Formula; System; Theory; Remark; IAO-derived net atomic charge q(Hf) in the ground state [e]
HfO₂/SiO₂ bilayer on (001) silicon; "Hf atom (bonded to 5 O at 1.88 to 2.24 Å; 3.8 Å from the defect's centre; 0.4 Å into the amorphous SiO2 from the SiO2/HfO2 interface nearest the channel's upper face) at an O vacancy (charge +2; 0.9 Å into the amorphous SiO2 from the SiO2/HfO2 interface nearest the channel's upper face) in a stack"; HSE06; "one small model of the interface; includes a wider rearrangement of the stack; atoms move off their sites; a lower structure may be missing"; 1.62
a-HfO₂/1L-WSe₂ heterostructure; "Hf atom (bonded to 6 O at 2.04 to 2.29 Å; 3.4 Å from the defect's centre; 5.1 Å into the amorphous HfO2 from the interface) at interstitial H (charge +1; 6.7 Å into the amorphous HfO2 from the interface) in a stack"; HSE06 on HSE06+D3(BJ) geometries; "one small model of the interface; includes a wider rearrangement of the stack"; 1.61
interface model of monoclinic HfO₂(001) on a-SiO₂; "Hf atom (bonded to 5 O at 1.94 to 2.35 Å; 1.9 Å from the defect's centre; 1.3 Å into the monoclinic HfO2 from the interface) at an O vacancy (charge -1; spin moment 1 μB; 2.5 Å into the monoclinic HfO2 from the interface) in a stack"; HSE06; one small model of the interface; 1.14